DFT results

(112) tetragonal SrRuO₄ surface (I4₁/a), O termination above O, from the bulk band edges
functional: DFT-r2SCAN
CBM depth below vacuum: 4.56 eV

(100) orthorhombic Sc₅In₂Te₂ surface (Cmce), Te termination above 2 Sc
functional: DFT-r2SCAN
surface energy σ: 0.52 J m⁻²

Sr5As2OS (P4/mmm), (001) surface, ending in SrS over Sr, from the bulk band edges
functional: r2SCAN+rVV10
CBM depth below vacuum: 2.33 eV

orthorhombic PdS₂ (Pbca)
functional: DFT-HSE06
calculated Eg (monolayer): 2.25 eV

Ba₅NbTa₃O₁₅ (P-3m1), statistically disordered mixed crystal
functional: DFT-r2SCAN
mixing energy: -0.3 meV atom⁻¹
alloy interaction parameter: -0.008 eV per shared site
D_calc: 7.51 g/cc
unit-cell volume increase over the Vegard value: 0.0 %

(10-10) trigonal Sr₂CuZnO₂Se₂ surface (P3m1), CuO (out of CuZnO₂) termination above SrSe
functional: DFT-r2SCAN
electron work function: 4.87 eV

chalcopyrite AgAlSe2 (I-42d), Se vacancy
functional: r2SCAN with HSE06 band edges
ZPL (h⁺ capture at q = -1): 1.92 eV
Franck–Condon shift for hole capture at charge -1: 0.33 eV
mean phonon energy Eph for capture of a hole by the -1 charge state: 24 meV
classical barrier height Eb for nonradiative h⁺ capture at q = -1: 1.95 eV
PL band maximum ħω_max for radiative capture of a VBM hole in charge state -1: 1.60 eV
PL FWHM (300 K, hole capture, initial charge -1): 0.32 eV

(110) orthorhombic NH₄CoPO₄·H₂O surface (Pmn2₁), H termination above a half layer of H, O and O
functional: r2SCAN+U+rVV10
surface energy σ: 0.53 J m⁻²